Calculated properties

When alpha-ZrNI in Pmmn is calculated with a calculation of effective masses (r²SCAN on HSE06+D3's structure, without spin-orbit coupling) (remark: or more), the electron effective mass in the heaviest direction is 50 m₀.